We ran rev-vdW-DF2//r²SCAN+rVV10 on the reaction 1/2 H2(g) → H(surface) on H-covered Ni(110) at a coverage of 2.9 H atoms/nm², starting from the clean surface (0.68 nm² supercell) (remark: r2SCAN+rVV10 missed its lab check; its electronic state is in doubt) and found that its average reaction energy from zero to this coverage is -0.41 eV and its coverage-averaged reaction energy, 1.5 nm⁻² → this coverage is -0.44 eV.

We ran r²SCAN+rVV10 on SiHMe3 adsorbed on bare Mo(110) (coverage 0.89 per nm², intact) (remark: at best metastable, as a reacted form is lower in r2SCAN+rVV10) and found that its net Bader charge of the adsorbate is -0.09 e and its work function change upon adsorption is -0.64 eV.

We ran binary-encounter-Bethe (BEB) theory on Hartree-Fock orbitals with an ωB97M-V threshold on gaseous BrO2 (name: bromine dioxide) (remark: not checked against measurements; its ionization threshold is unsure) and found that its total electron-impact ionization cross section at 12 eV is 0.0617 Å², its total electron-impact ionization cross section at 15 eV is 0.364 Å², its total electron-impact ionization cross section at 20 eV is 1.32 Å², its total electron-impact ionization cross section at 30 eV is 3.14 Å², its total electron-impact ionization cross section at 50 eV is 4.94 Å² and its total electron-impact ionization cross section at 70 eV is 5.57 Å².

When the ligand-exchange pathway from IrH(CO)4 + Al(CH3)3 to Ir(CH3)(CO)4 + AlH(CH3)2 in the gas phase is calculated with ωB97X-D3(BJ), the new Ir–C bond length in the first product is 2.17 Å, the Mayer bond order between the newly bonded Ir and C atoms in the first product is 0.79, the Hirshfeld charge of Ir in the first product is 0.04 e, the r(Al–H) for the bond formed in the second product is 1.59 Å, the Al–H Mayer bond order in the second product (new bond) is 0.94 and the net charge on Al in the second product from Hirshfeld population analysis is 0.55 e.

We ran scalar-relativistic r²SCAN on a pair of neutral Y and Mo atoms in vacuum (energetically most favorable electronic state identified) and found that its energy spacing of the two most stable electronic configurations identified at an interatomic distance of 0.35 Å is 0.55 eV, its energy spacing of the two most stable electronic configurations identified at an interatomic distance of 1 Å is 0.41 eV, its energy spacing of the two most stable electronic configurations identified at an interatomic distance of 1.2 Å is 0.02 eV, its energy spacing of the two most stable electronic configurations identified at an interatomic distance of 1.3 Å is 0.70 eV, its energy spacing of the two most stable electronic configurations identified at an interatomic distance of 1.6 Å is 0.76 eV and its energy spacing of the two most stable electronic configurations identified at an interatomic distance of 1.8 Å is 0.19 eV.

When P on Ti's site in cubic SrTiO3 in Pm-3m is calculated with r²SCAN with HSE06 band edges + a hydrogenic model with r²SCAN's band mass (remark: the host's gap is unsure; this method missed its lab check), the (+1/0) thermodynamic transition level above the valence band edge is 3.33 eV and the (+1/0) thermodynamic transition level below the conduction band edge is 0.00 eV.

We ran ωB97M-V//PBE0-D3(BJ) on gaseous [MnCl2]2 (remark: spin-contaminated; a ground state's spin is unsure) and found that its energy of the undecet relative to the singlet is 5.6 kJ/mol.

When a surface Ru atom (bonded to 9 Ru, and to P of the adsorbate; 1.2 Å below the adsorbate-free surface's top heavy atom) beside intact adsorbed PH3 on 0.25 ML O(hcp)/Ru(0001)-(2×2) (surface concentration Γ = 0.99 nm⁻²) is calculated with RPBE ΔSCF on r²SCAN+rVV10 geometries (remark: its lab check passed, but had no case like this; at best metastable, as a reacted form is lower), the Ru 3d5/2 BE (vs. E_F, one-point calibration to experiment) is 279.67 eV and the ruthenium 3d5/2 core-electron binding energy shift (ΔCEBE) from the same level in the substrate is -0.33 eV.

We ran rev-vdW-DF2 on B substituting for one Sc atom at a depth of 2.6 Å in Sc-terminated ScSi(010) (axes c < a < b, B relaxes off the site) (remark: this method missed its lab check on pure metals; metastable, as a structure with a displaced host atom lies over 1 eV lower; reference state: run without spin, though it may be magnetic) and found that its E_segr from a like site at 4.8 Å depth to this site (negative if exothermic) is 0.20 eV.

We ran PBEsol on r²SCAN geometries on Na diffusion via vacancies in cubic hafnium nitride (HfN) in Fm-3m (occupying the Hf lattice site, associated with a missing Hf atom) (remark: the same calculation in r2SCAN missed its lab check) and found that its E_a for diffusion at constant c_v is 4.27 eV.

When interstitial N at the Σ3 (111)[1-10] symmetric tilt grain boundary in CsCl-type NiAl (one solute atom per 0.57 nm²) is calculated with r2SCAN meta-GGA (remark: not checked against measurements), the interstitial segregation energy from bulk NiAl at the lowest-energy segregation site (negative if exothermic) is -1.22 eV.

We ran r2SCAN meta-GGA on Na migration by the vacancy mechanism in CoSi2 in Fm-3m (on Si's site, paired with a vacancy of Si, rich limits set by the pure elements or spontaneous vacancies, ignoring other compounds) (remark: this method missed its lab check; diffusion in real samples may be far faster) and found that its Q with thermal equilibrium vacancies (Co-rich limit) is 2.46 eV and its Q with thermal equilibrium vacancies (Si-rich limit) is 3.07 eV.

We ran r2SCAN meta-GGA on an O atom (bonded to 2 Ga and 1 Zn at 1.86 to 1.96 Å) in amorphous InGaZnO4 (cooled at 270 K/ps) (defect-free, quenched sample 1) (remark: such values missed their lab check; a learned potential made the glass) and found that its ¹⁷O QCC (C_Q) is 5.44 MHz and its quadrupole asymmetry parameter η is 0.27.

When one ruthenium atom on an unsupported 1H-phase WS2 monolayer with one sulfur vacancy on the upper side (where the adatom comes to rest from above, 2D periodic sheet model with 80 atoms) is calculated with r²SCAN+rVV10, the highest occupied level relative to vacuum on the atom side is -5.20 eV and the E_LUMO vs. vacuum level on the side with the atom is -4.12 eV.

We ran HSE06-D3(BJ)//r²SCAN+rVV10 on H2 adsorbed on methylated amorphous SiO2 (a model of SiOCH), with 2.8 Si-CH3 and 1.4 OH per nm², carrying the product of Mo(CO)6 → Mo(CO)5* + CO (surface cell area 1.45 nm²) (remark: not checked against measurements; one patch of a glass that a learned potential made; the slab may have a lower form) and found that its adsorption energy of the intact molecule, negative when bound is -0.09 eV.

When a parallel BN bilayer along the Ab Bc → Ab Ca sliding path (biaxially strained by +1%, stacking written from the bottom layer up, anion sites capitalized) is calculated with r²SCAN+rVV10 (remark: not checked against measurements), the FK-model line energy of a shear stacking boundary is 0.757 eV/nm, the FK-model line energy of a tensile stacking boundary is 1.187 eV/nm and the tensile domain wall width (Frenkel-Kontorova model) is 10.51 nm.

We ran r2SCAN meta-GGA on an In atom (neighbours O at 2.10, 2.10, 2.15, 2.24, 2.25 and 2.32 Å; nearest metal Ga at 2.92 Å; 4.6 Å from the defect) at interstitial H (charge 0; as H on metal; nearest metals Ga at 2.2 Å, In at 2.8 Å, Ga at 2.8 Å, Ga at 3.0 Å and Ga at 3.1 Å) in amorphous In-Ga mixed oxide with a molar In-to-Ga ratio of 1:5 (remark: a learned potential made the glass; the structure isn't a minimum in HSE06; this method's Ga and In couplings were 30 to 70% too small in two measured radicals; the isotropic part lacks core polarization; this form is never the stable one in HSE06) and found that its isotropic hyperfine interaction with the indium-115 nucleus is 38.0 MHz, its ¹¹⁵In A-tensor principal value (smallest by absolute value) is 35.7 MHz, its ¹¹⁵In HFCC (intermediate-magnitude principal component) is 35.9 MHz and its ¹¹⁵In hyperfine interaction along the principal axis of strongest coupling is 42.4 MHz.

When gaseous TiF(OH)2⁻ (singlet, anion of: fluorodihydroxotitanium) is calculated with B2GP-PLYP-D3(BJ)//ωB97X-D3(BJ), the E_el(S = 1) − E_el(S = 0) is 0.15 eV.

We ran r²SCAN+rVV10 on the reaction O-H* + Hf(NEtMe)4 → O-Hf(NEtMe)3* + HNEtMe (first ligand exchange) on monoclinic ZrO2(-111) ALD starting surface with 4.5 bridging hydroxyls (OH) per nm² (1.33 nm² supercell) (remark: this method missed its lab check on barriers) and found that its overall barrier height, largest energy difference between any state and a later, higher one, counting desorption is 0.52 eV.

When dissociative ionization of gaseous MoClBr3 into MoBr3 + Cl⁺ + 2 e⁻ by electron impact is calculated with B2GP-PLYP-D3(BJ)//ωB97X-D3(BJ) (remark: not checked against measurements), the thermochemical onset at 0 K is 16.47 eV.

When the Mn_Hf defect in monoclinic hafnium oxide in P21/c (charge +1, spin 2, about C1 symmetry, nucleus: Mn with 6 O at 1.84 to 2.07 Å, part of the defect and with the most spin) is calculated with HSE06 hybrid DFT (remark: not checked against measurements; the ground state is unsure), the ⁵⁵Mn NQCC (eQV_zz/h) is 11.2 MHz and the η is 0.81.

When diffusion of copper atoms along the Σ9 coincidence-site-lattice symmetric tilt boundary (221)[1-10] in fcc gold is calculated with GGA-PBEsol (remark: the same calculation in r2SCAN missed its lab check), the activation energy for diffusion along [1-10] (including any defect formation energy) is 0.73 eV and the activation energy for diffusion along [11-4] (including any defect formation energy) is 1.17 eV.

When the reaction O-H* + InMe3 → O-InMe2* + CH4 (first ligand exchange) on hydroxylated anatase TiO2(001) with 4.7×10¹⁴ cm⁻² terminal OH groups (1.28 nm² supercell) is calculated with r²SCAN+rVV10, the TS distance between the H and C atoms that become bonded is 1.52 Å, the TS distance between the In and O atoms that become bonded is 2.30 Å, the d(O–H) at the TS (bond cleaved) is 1.13 Å, the d(In–C) at the TS (bond cleaved) is 2.35 Å and the lower bound on the magnitude of the imaginary frequency at the transition state is 588 cm-1.

When the band of the N-H stretch of hydrogen-bonded NH2 bonded to two Si (the higher in wavenumber of 2 such; one mode per cell) at the reacting site before the step N-MoF5* + NH3 → N-MoF4(NH2)* + HF (earlier: MoF6 binds at N-H and loses F as HF; one surface proton had also moved) on (0001)-oriented β-Si3N4 with 6.0 NH2 and 6.0 NH surface species per nm² (1.5 nm² surface cell) is calculated with GGA-PBEsol (remark: such values missed their lab check in r2SCAN+rVV10), the harmonic normal-mode frequency is 2745 cm-1.

We ran ωB97M-V//ωB97X-D3(BJ) on the gas-phase dissociation InMe2(NH3) → InMe(NH3) + CH3 (remark: not checked against measurements) and found that its bond dissociation energy at 0 K is 1.30 eV.

When a free-standing (110) slab, 2.83 nm thick, of tetragonal copper dialuminide (CuAl2) in I4/mcm (27 atomic layers thick, terminated on each side by Al 0.77 Å above the next Cu plane before relaxation, current in the [001] direction at 300 K) is calculated with r2SCAN meta-GGA (remark: not checked against measurements), the ballistic conductance normalised to width is 36.4 G₀/nm, the G_ballistic/A is 0.997 ×10¹⁵ S/m², the ballistic conductance per unit area normalised by its bulk value is 0.894 and the conductivity relative to bulk at the same constant relaxation time is 0.784.

We ran r²SCAN ΔSCF on the C_O-Ga_In associate in bixbyite indium oxide in Ia-3 (charge +2, on the In site with 6 O at 2.13 to 2.23 Å, atom: O with 1 C at 1.28 Å and 2 In at 2.26 to 2.40 Å, 1.3 Å from the defect) (remark: such values missed their lab check; less sure, as charge may have moved towards the hole) and found that its O 1s core-electron binding energy shift (ΔCEBE) relative to the pristine lattice is 3.08 eV and its ΔE_B(O 1s) due to final-state effects (vs. the pristine host) is 0.35 eV.

When an O atom (bonded to 1 In, 1 Ga and 2 Zn; 3.13 Å from the defect) at an O vacancy (charge 0; the missing O was bonded to 1 Ga and 2 Zn; nearest metals Ga at 1.5 Å, Zn at 1.6 Å, Zn at 2.0 Å, Zn at 3.5 Å and Zn at 3.6 Å) in amorphous 1:1:2 indium-gallium-zinc oxide is calculated with LAK on r²SCAN geometries (remark: such values missed their lab check; a learned potential made the glass), the ¹⁷O QCC (C_Q) is 3.86 MHz.

We ran r²SCAN-D4//PBE0-D3(BJ) on the gas-phase reaction Ge(OtBu)4 → Ge(OtBu)3 + OtBu (remark: not checked against measurements) and found that its BDE at 298 K is 360.5 kJ/mol.

When an intermediate of the gas-phase silylation IrCp(CO)2 + SiH4 → Ir(SiH3)(CO)2 + CpH (singlet, containing the reactant's Ir–C bond and the product's Ir–Si bond but no other reacting bond) is calculated with PW6B95-D3(BJ)//ωB97X-D3(BJ) (remark: not checked against measurements), the relative enthalpy at 298 K (vs. separated reactants) is 26.4 kJ/mol.

When the Na_i defect in yttrium aluminum garnet (YAG) (chemical potentials referenced to the elemental phases) is calculated with r²SCAN with HSE06 band edges (remark: a lower state may be missing; not checked against measurements), the defect formation energy E^f for a mid-gap Fermi level is 2.39 eV and the energetically most favorable charge state, Fermi level halfway between VBM and CBM is 1 e.

When SiC (polytype 3C, space group F-43m, dopant As, C-site dopant occupancy 3.7%, concentration 1.8×10²¹ cm⁻³) (non-SOC calculation, ordered array of neutral impurities, host at its undoped r2SCAN lattice constants) is calculated with r2SCAN meta-GGA (remark: not checked against measurements), the rms electron–impurity matrix element times supercell volume at momentum transfer 0.96 Å⁻¹, 0.89 eV from the band edge is 71 eV Å³.